formula	symmetry	functional	calculated electronic band gap [eV]
LiSr5Ag5MnAs6O24	No. 1	HSE06	2.58